Relaxed structures from a DFT study of an ordered monolayer of the phosphonic acid C7H9O3P (R-PO(OH)2 → RPO3H* + H*, R = benzyl, H* on a surface anion) on bare monoclinic WO3(001)

They can include metastable forms, forms that only their symmetry keeps from distorting, and reference structures, such as a clean host or a free molecule. Many lattices were held, and may come from another functional. Learned potentials proposed many of the starting structures, and made any amorphous part.

A slab (14 C, 18 H, 54 O, 2 P and 16 W atoms), relaxed in rev-vdW-DF2 with the first 32 atoms held:
104
Lattice="5.1873 5.2081 0 -5.2289 5.2081 0 0 0 42" pbc="T T F"
O -1.098 1.441 1.007
O -0.805 6.32 1
O -2.29 4.812 2.746
O 2.88 4.854 2.699
W -1.08 6.256 2.661
W 4.048 6.331 2.661
O -4.856 5.127 2.781
O -2.564 7.489 2.782
O 0.109 2.528 3.24
O 0.368 5.108 3.168
O 2.628 7.508 3.171
O 0.051 7.768 3.194
W 1.564 3.659 3.407
W -3.744 3.763 3.408
O 4.067 5.947 4.964
O -1.424 6.228 4.975
O 1.916 3.687 5.095
O -3.694 4.072 5.104
W -1.072 1.102 6.664
O 0.459 2.131 6.727
O -2.209 2.538 6.728
O 0.05 4.708 6.725
W -1.014 6.202 6.665
O 0.395 7.387 6.666
O 2.626 5.152 7.223
O -2.19 7.699 7.233
O -0.018 9.959 7.222
W 1.601 3.622 7.293
W -3.709 3.694 7.293
O -2.533 5.107 7.284
O -0.984 1.367 8.868
O -0.675 6.237 8.857
O 1.21 3.571 9.012
O 1.507 8.463 9.001
O -2.021 4.604 10.647
O 3.146 4.638 10.552
W -1.003 6.177 10.602
W 4.212 6.162 10.597
O -4.622 5.143 10.66
O -2.554 7.239 10.668
O 0.582 5.16 11.076
O 2.661 7.227 11.091
O 0.019 7.758 11.107
O 0.08 2.506 11.192
W 1.596 3.579 11.15
W 1.595 8.77 11.151
O 4.207 5.844 12.772
O -1.217 6.079 12.793
O 1.993 3.597 12.874
O -3.522 3.879 12.889
W -0.916 0.951 14.521
W -0.865 6.076 14.536
O 0.666 7.16 14.527
O 0.698 1.928 14.56
O -1.952 2.5 14.583
O 0.141 4.502 14.628
O -1.918 7.677 14.929
O 0.076 9.754 14.949
W 1.755 3.474 15.035
W -3.547 3.554 15.039
O -2.461 5.079 15.043
O 2.717 5.097 14.988
O -0.78 1.192 16.673
O -0.598 6.148 16.685
O 1.53 3.41 16.806
O 1.687 8.463 16.799
H 2.834 3.925 17.587
H -3.002 4.533 17.627
H 2.095 7.246 17.639
H 0.34 3.855 17.656
O 3.658 4.307 18.041
P -1.077 5.545 17.994
P 3.808 5.871 17.964
O -2.633 5.347 18.111
O -0.457 4.12 18.244
O 2.363 6.442 18.215
H -4.577 5.788 19.164
H -1.155 7.593 19.166
H -0.159 2.159 19.294
H 0.418 6.772 19.321
C -0.315 1.071 19.355
C -0.673 6.625 19.373
C 4.289 5.885 20.688
C -1.086 6.06 20.709
H -3.014 7.035 20.714
H 0.023 9.159 20.728
H -1.961 2.542 20.954
H 0.767 4.986 21.009
C 4.583 4.638 21.256
C -2.339 6.366 21.257
C -0.218 5.222 21.423
C 3.451 6.768 21.383
C 4.047 4.276 22.493
C -2.721 5.845 22.494
C 2.918 6.41 22.622
C -0.596 4.703 22.662
H -3.703 6.09 22.906
H -0.946 8.506 22.92
H 0.092 4.053 23.208
C -1.849 5.011 23.199
C 3.213 5.163 23.178
H 2.268 7.11 23.153
H 2.794 4.883 24.148
H -2.144 4.604 24.169

A slab (14 C, 18 H, 54 O, 2 P and 16 W atoms), relaxed in rev-vdW-DF2 with the first 32 atoms held:
104
Lattice="5.1873 5.2081 0 -5.2289 5.2081 0 0 0 42" pbc="T T F"
O -1.098 1.441 1.007
O -0.805 6.32 1
O -2.29 4.812 2.746
O 2.88 4.854 2.699
W -1.08 6.256 2.661
W 4.048 6.331 2.661
O -4.856 5.127 2.781
O -2.564 7.489 2.782
O 0.109 2.528 3.24
O 0.368 5.108 3.168
O 2.628 7.508 3.171
O 0.051 7.768 3.194
W 1.564 3.659 3.407
W -3.744 3.763 3.408
O 4.067 5.947 4.964
O -1.424 6.228 4.975
O 1.916 3.687 5.095
O -3.694 4.072 5.104
W -1.072 1.102 6.664
O 0.459 2.131 6.727
O -2.209 2.538 6.728
O 0.05 4.708 6.725
W -1.014 6.202 6.665
O 0.395 7.387 6.666
O 2.626 5.152 7.223
O -2.19 7.699 7.233
O -0.018 9.959 7.222
W 1.601 3.622 7.293
W -3.709 3.694 7.293
O -2.533 5.107 7.284
O -0.984 1.367 8.868
O -0.675 6.237 8.857
O 1.213 3.561 9.013
O 1.488 8.462 9.002
O 3.139 4.634 10.549
O -2.032 4.595 10.604
W -1.007 6.148 10.593
W 4.202 6.162 10.599
O -4.633 5.132 10.676
O -2.545 7.236 10.694
O 0.576 5.151 11.064
O 2.658 7.226 11.079
O 0.083 2.495 11.199
W 1.599 3.57 11.158
O 0.02 7.736 11.162
W 1.577 8.763 11.164
O 4.17 5.827 12.767
O -1.258 5.971 12.789
O 1.966 3.62 12.886
O -3.451 3.902 12.892
O 0.652 7.163 14.428
O 0.686 1.937 14.501
W -0.85 6.117 14.496
W 4.301 6.074 14.526
O -1.935 2.47 14.612
O 0.149 4.54 14.782
O -1.915 7.65 14.898
O 0.134 9.745 14.877
O 2.737 5.049 15.026
W 1.731 3.451 15.062
W -3.429 3.551 15.063
O -2.384 5.077 15.235
O -0.77 1.131 16.624
O 1.5 8.282 16.735
O 1.51 3.224 16.808
O -0.438 6.573 16.929
H 0.307 7.283 16.916
H 0.053 3.772 17.297
O -0.715 4.23 17.758
H 1.075 2.145 18.036
P -0.752 0.975 18.132
H -0.042 9.146 18.188
H 3.399 4.069 18.324
P -0.285 5.651 18.264
O 0.606 1.553 18.696
C 4.362 4.47 18.69
O 1.106 5.766 18.795
H 2.352 6.535 18.789
O 3.297 6.962 18.842
H -2.516 5.716 19.09
C -1.545 6.065 19.478
H -1.596 7.162 19.569
H -1.225 3.396 20.117
H -3.802 4.008 20.144
C -0.739 9.623 20.197
H 2.387 4.782 20.582
C -1.2 5.445 20.822
C 0.518 9.421 20.781
C -1.061 4.057 20.969
C 3.377 4.636 21.023
H -1.109 7.35 21.834
C -0.998 6.27 21.933
C -0.719 3.506 22.205
C 0.675 9.477 22.166
H -0.613 2.422 22.298
C 3.533 4.685 22.41
H -3.522 4.117 22.603
H 2.656 4.857 23.04
C -0.432 9.724 22.983
C -0.662 5.718 23.172
C -0.516 4.336 23.311
H -0.512 6.379 24.029
H -0.311 9.771 24.068
H -0.249 3.906 24.28

A slab (14 C, 18 H, 54 O, 2 P and 16 W atoms), relaxed in rev-vdW-DF2 with the first 32 atoms held:
104
Lattice="5.1873 5.2081 0 -5.2289 5.2081 0 0 0 42" pbc="T T F"
O -1.098 1.441 1.007
O -0.805 6.32 1
O -2.29 4.812 2.746
O 2.88 4.854 2.699
W -1.08 6.256 2.661
W 4.048 6.331 2.661
O -4.856 5.127 2.781
O -2.564 7.489 2.782
O 0.109 2.528 3.24
O 0.368 5.108 3.168
O 2.628 7.508 3.171
O 0.051 7.768 3.194
W 1.564 3.659 3.407
W -3.744 3.763 3.408
O 4.067 5.947 4.964
O -1.424 6.228 4.975
O 1.916 3.687 5.095
O -3.694 4.072 5.104
W -1.072 1.102 6.664
O 0.459 2.131 6.727
O -2.209 2.538 6.728
O 0.05 4.708 6.725
W -1.014 6.202 6.665
O 0.395 7.387 6.666
O 2.626 5.152 7.223
O -2.19 7.699 7.233
O -0.018 9.959 7.222
W 1.601 3.622 7.293
W -3.709 3.694 7.293
O -2.533 5.107 7.284
O -0.984 1.367 8.868
O -0.675 6.237 8.857
O 1.211 3.572 9.013
O 1.506 8.463 9.001
O -2.021 4.603 10.646
O 3.147 4.64 10.556
W -1.007 6.177 10.601
W 4.218 6.163 10.597
O -4.621 5.143 10.66
O -2.554 7.241 10.671
O 0.582 5.162 11.076
O 2.662 7.227 11.093
O 0.019 7.757 11.11
O 0.081 2.507 11.191
W 1.596 3.586 11.152
W 1.595 8.765 11.153
O 4.209 5.847 12.774
O -1.218 6.072 12.796
O 1.989 3.601 12.876
O -3.523 3.877 12.892
W -0.912 0.956 14.523
W -0.876 6.074 14.54
O 0.662 7.156 14.531
O 0.7 1.928 14.562
O -1.954 2.499 14.586
O 0.138 4.5 14.642
O -1.921 7.675 14.926
W -3.555 3.547 15.041
W 1.753 3.481 15.04
O -2.466 5.074 15.047
O 2.718 5.098 14.994
O 0.073 9.752 14.952
O -0.781 1.196 16.674
O -0.608 6.153 16.69
O 1.536 3.407 16.812
O 1.679 8.457 16.802
H 2.849 3.921 17.591
H -3.01 4.524 17.629
H 2.088 7.236 17.64
H 0.339 3.851 17.652
O 3.672 4.307 18.043
P -1.085 5.539 17.994
P 3.809 5.873 17.965
O -2.64 5.338 18.114
O -0.466 4.112 18.231
O 2.358 6.432 18.214
H -4.564 5.85 19.144
H -1.172 7.576 19.187
H -0.212 2.182 19.317
H 0.41 6.769 19.32
C -0.32 1.087 19.356
C -0.679 6.61 19.38
C 4.317 5.847 20.686
C -1.075 6.026 20.712
H -3.008 6.99 20.748
H 0.113 9.155 20.657
H -1.985 2.463 21.022
H 0.787 4.959 20.981
C -0.569 9.804 21.215
C -2.324 6.319 21.276
C -0.196 5.184 21.407
C 3.465 6.685 21.42
C 4.16 4.185 22.452
C -2.693 5.779 22.509
C -0.562 4.645 22.642
C 2.967 6.277 22.658
H -0.792 8.413 22.85
H -3.672 6.014 22.932
H 0.135 3.991 23.172
C -1.811 4.938 23.194
C 3.312 5.026 23.176
H 2.306 6.942 23.22
H 2.922 4.708 24.146
H -2.096 4.515 24.16

A slab (7 C, 9 H, 51 O, 1 P and 16 W atoms), relaxed in rev-vdW-DF2 with the first 32 atoms held:
84
Lattice="5.1873 5.2081 0 -5.2289 5.2081 0 0 0 42" pbc="T T F"
O -1.098 1.441 1.007
O -0.805 6.32 1
O -2.29 4.812 2.746
O 2.88 4.854 2.699
W -1.08 6.256 2.661
W 4.048 6.331 2.661
O -4.856 5.127 2.781
O -2.564 7.489 2.782
O 0.109 2.528 3.24
O 0.368 5.108 3.168
O 2.628 7.508 3.171
O 0.051 7.768 3.194
W 1.564 3.659 3.407
W -3.744 3.763 3.408
O 4.067 5.947 4.964
O -1.424 6.228 4.975
O 1.916 3.687 5.095
O -3.694 4.072 5.104
W -1.072 1.102 6.664
O 0.459 2.131 6.727
O -2.209 2.538 6.728
O 0.05 4.708 6.725
W -1.014 6.202 6.665
O 0.395 7.387 6.666
O 2.626 5.152 7.223
O -2.19 7.699 7.233
O -0.018 9.959 7.222
W 1.601 3.622 7.293
W -3.709 3.694 7.293
O -2.533 5.107 7.284
O -0.984 1.367 8.868
O -0.675 6.237 8.857
O 1.205 3.573 9.013
O 1.525 8.443 8.998
O -2.018 4.602 10.643
O 3.127 4.64 10.555
O -4.612 5.11 10.61
W 4.246 6.127 10.575
W -1.016 6.189 10.601
O -2.549 7.253 10.666
O 0.557 5.147 11.112
O 2.697 7.213 11.14
O 0.041 7.741 11.119
O 0.091 2.466 11.212
W 1.581 3.586 11.186
W 1.631 8.738 11.164
O 4.281 5.678 12.728
O -1.292 6.112 12.806
O 1.972 3.593 12.907
O -3.507 3.899 12.893
W 4.323 6.009 14.445
W -0.941 6.177 14.547
O 0.605 7.222 14.452
O -1.93 2.384 14.571
O 0.154 4.585 14.627
O 0.615 1.926 14.709
O -2.022 7.666 14.993
W -3.439 3.464 15.07
O -2.414 5.02 15.097
O 2.789 5.095 15.125
O 0.129 9.768 15.072
W 1.638 3.545 15.157
O -0.588 6.226 16.669
O 1.76 8.265 16.767
O 1.354 3.493 16.873
H -2.984 5.384 17.45
H -0.223 10.138 17.558
H 1.454 7.234 17.923
H 0.185 3.946 18.128
P -0.345 6.032 18.148
C 0.278 0.372 18.308
C -3.575 5.824 18.253
O 1.101 6.516 18.548
O -0.454 4.537 18.622
H -1.343 8.017 18.833
C -2.958 6.63 19.212
C -1.483 6.973 19.178
C -0.503 0.944 19.314
H 3.606 5.976 19.346
C 1.483 1.981 20.23
H -1.053 6.936 20.194
C 0.109 1.751 20.278
H 1.953 2.617 20.987
H -0.49 2.211 21.066

A slab (7 C, 9 H, 51 O, 1 P and 16 W atoms), relaxed in rev-vdW-DF2 with the first 32 atoms held:
84
Lattice="5.1873 5.2081 0 -5.2289 5.2081 0 0 0 42" pbc="T T F"
O -1.098 1.441 1.007
O -0.805 6.32 1
O -2.29 4.812 2.746
O 2.88 4.854 2.699
W -1.08 6.256 2.661
W 4.048 6.331 2.661
O -4.856 5.127 2.781
O -2.564 7.489 2.782
O 0.109 2.528 3.24
O 0.368 5.108 3.168
O 2.628 7.508 3.171
O 0.051 7.768 3.194
W 1.564 3.659 3.407
W -3.744 3.763 3.408
O 4.067 5.947 4.964
O -1.424 6.228 4.975
O 1.916 3.687 5.095
O -3.694 4.072 5.104
W -1.072 1.102 6.664
O 0.459 2.131 6.727
O -2.209 2.538 6.728
O 0.05 4.708 6.725
W -1.014 6.202 6.665
O 0.395 7.387 6.666
O 2.626 5.152 7.223
O -2.19 7.699 7.233
O -0.018 9.959 7.222
W 1.601 3.622 7.293
W -3.709 3.694 7.293
O -2.533 5.107 7.284
O -0.984 1.367 8.868
O -0.675 6.237 8.857
O 1.2 3.561 9.012
O 1.514 8.467 9.003
O 3.122 4.633 10.53
W 4.201 6.139 10.578
W -0.994 6.185 10.605
O -2.025 4.61 10.663
O -4.634 5.126 10.669
O -2.55 7.242 10.669
O 0.568 5.139 11.096
O 2.675 7.224 11.107
O 0.034 7.748 11.115
O 0.081 2.468 11.229
W -3.575 3.564 11.18
W 1.583 3.557 11.174
O 4.149 5.709 12.739
O -1.24 6.111 12.8
O 1.999 3.586 12.893
O -3.509 3.873 12.917
W 4.285 6.035 14.453
W -0.87 6.115 14.54
O 0.629 7.222 14.523
O 0.614 1.906 14.556
O 0.167 4.542 14.606
O -1.946 2.384 14.755
O -1.991 7.632 14.985
W -3.465 3.515 15.148
W 1.693 3.481 15.111
O -2.411 5.037 15.082
O 0.096 9.793 15.071
O 2.761 5.057 15.153
O -0.536 6.095 16.675
O 1.361 3.252 16.815
O 1.642 8.456 16.867
H -3.113 7.318 17.741
H 0.242 8.472 17.687
P -1.007 6.736 17.967
O -0.692 8.283 18.024
H 2.046 4.881 18.139
O -2.551 6.642 18.242
H 4.379 5.707 18.27
C 2.278 5.757 18.747
C 3.589 6.233 18.812
H -0.247 4.839 19.173
C -0.181 5.924 19.352
C 1.255 6.398 19.458
C -1.294 2.147 19.584
H -0.263 2.506 19.64
C 1.568 7.523 20.233
C -2.309 2.789 20.298
H -0.753 6.168 20.261
H 0.776 8.036 20.787
H -2.082 3.662 20.914

A slab (7 C, 9 H, 51 O, 1 P and 16 W atoms), relaxed in rev-vdW-DF2 with the first 32 atoms held:
84
Lattice="5.1873 5.2081 0 -5.2289 5.2081 0 0 0 42" pbc="T T F"
O -1.098 1.441 1.007
O -0.805 6.32 1
O -2.29 4.812 2.746
O 2.88 4.854 2.699
W -1.08 6.256 2.661
W 4.048 6.331 2.661
O -4.856 5.127 2.781
O -2.564 7.489 2.782
O 0.109 2.528 3.24
O 0.368 5.108 3.168
O 2.628 7.508 3.171
O 0.051 7.768 3.194
W 1.564 3.659 3.407
W -3.744 3.763 3.408
O 4.067 5.947 4.964
O -1.424 6.228 4.975
O 1.916 3.687 5.095
O -3.694 4.072 5.104
W -1.072 1.102 6.664
O 0.459 2.131 6.727
O -2.209 2.538 6.728
O 0.05 4.708 6.725
W -1.014 6.202 6.665
O 0.395 7.387 6.666
O 2.626 5.152 7.223
O -2.19 7.699 7.233
O -0.018 9.959 7.222
W 1.601 3.622 7.293
W -3.709 3.694 7.293
O -2.533 5.107 7.284
O -0.984 1.367 8.868
O -0.675 6.237 8.857
O 1.198 3.605 9.012
O 1.511 8.468 9.003
W -0.958 0.957 10.598
O 3.118 4.662 10.594
W -1.052 6.217 10.581
O -2.576 7.28 10.613
O -2.043 4.627 10.666
O -4.633 5.134 10.671
O 0.526 5.174 11.142
O 2.668 7.231 11.118
O 0.012 7.759 11.115
O 0.066 2.508 11.182
W 1.561 3.626 11.173
W 1.601 8.757 11.189
O 4.249 5.826 12.807
O -1.395 6.2 12.758
O 1.941 3.555 12.896
O -3.516 3.858 12.926
W -1.045 6.205 14.471
O -1.989 2.431 14.638
W 4.297 6.019 14.571
O 0.62 1.961 14.654
O 0.039 4.613 14.658
O 0.539 7.167 14.676
O 2.678 5.07 14.961
O 0.114 9.731 14.997
W 1.554 3.568 15.113
O -2.035 7.664 15.086
W -3.454 3.467 15.165
O -2.433 5.079 15.177
O -0.921 1.017 16.716
O 1.332 3.54 16.848
O 1.768 8.382 16.879
H -1.865 8.41 17.573
H -1.083 6.048 17.65
H 1.19 2.349 18.013
H -2.271 2.845 18.037
P -0.684 1.328 18.172
C -0.645 6.797 18.32
C -1.101 8.114 18.29
O 0.82 1.582 18.55
O -1.467 2.629 18.605
H 2.882 5.139 19.084
C 0.325 6.414 19.247
C -0.619 9.063 19.2
C 3.965 5.22 19.282
H 0.649 5.371 19.291
C 0.847 7.365 20.127
C 0.38 8.682 20.104
H 4.076 5.644 20.294
H 0.778 9.412 20.814
H 1.614 7.082 20.852
